Calculated properties

| Compound | Space group | System | Theory | Remark | Result | experiment |
|---|---|---|---|---|---|---|
| stannite-type Cu2HgSnSe4 | - | +1.5% strain applied along the [110] axis | DFT-PBEsol | without LO-TO splitting | highest Γ-point phonon frequency 222 cm-1 | - |
| MgIn2Se3S | P1, No. 1 | - | DFT-PBEsol | - | atomic volume 27 Å³/atom | - |
| V | Pm-3n | - | LDA (VWN) | - | electronic density of states near the Fermi level (within about 0.4 eV) 1.463 states/eV per atom | - |
| LaAg4In | Cmmm, No. 65 | - | HSE03 | without LO-TO splitting | highest Γ-point phonon frequency 189 cm-1 | - |
| Ti2Al3 | Fdd2, No. 43 | - | DFT-r2SCAN | - | density ρ 3.666 g/cm^3; mean nearest-neighbour distance 2.671 angstrom; a-axis length 9.226 angstrom; lattice constant b 13.15 angstrom; unit-cell parameter c 5.277 angstrom; average Ti-site bond length (13 nearest neighbors) 2.926 angstrom | - |
| Ba2PdSe | R-3m, No. 166 | - | DFT-PBEsol | doubtful | effective mass of electrons 0.26 m₀ | - |
| GeSi5C5Sn | P3m1, No. 156 | +1.6% (0001) biaxial strain | PET-MAD-S 1.6 (machine-learned potential) | without LO-TO splitting | highest Γ-point phonon frequency 905 cm-1 | - |
| Lu2CuO4 | Cmce, No. 64 | in the La2CuO4 lattice | MACE-MPA-0 (machine-learned potential) | - | lowest zone-centre optic mode frequency (negative when imaginary) -185.3 cm-1 | - |
| ordered Cs0.5Rb0.5MgAs | P4mm, No. 99 | - | DFT-PBEsol | - | atomic volume 29 Å³/atom | - |
| Mg2AlBiO6 | R3, No. 146 | - | r²SCAN0 | - | theoretical electronic band gap 4.1 eV | - |
| CrSnO2 | P63/mmc, No. 194 | +0.75% (11-20) biaxial strain | TASK | - | electronic density of states near the Fermi level (within about 0.2 eV) 0.096 states/eV per atom; spin polarization near the Fermi level 7.18 %; maximum atom-resolved spin moment 3.151 μ_B | - |
| Sc2Te2Se | Cc | - | optB86b-vdW | - | enthalpy of formation -1.4 eV per atom | - |
| BAl5N4P2 | P3m1, No. 156 | - | DFT-PBEsol | - | atomic volume 12 Å³/atom | - |
| Lu4S | R-3m, No. 166 | in the Sc4S lattice | MACE-MPA-0 (machine-learned potential) | without LO-TO splitting | highest Γ-point phonon frequency 336 cm-1 | - |
| HfS3 | P21/m | +3% uniaxial strain along [100], other dimensions held | DFT (LDA) | - | theoretical electronic band gap 0.9 eV | unstrained HfS3 (ZrSe3 type, P21/m): optical gap = 2.8 eV (optical absorption) |
| Cd6S5Se | P3m1, No. 156 | - | mBJ | - | theoretical electronic band gap 2.2 eV | - |